Simulation summary

crystal  case  theory  electron affinity (EA) [eV]
lithium chloride (LiCl)  (110) surface slab, about 7 Å thick  HSE06@PBE  1.39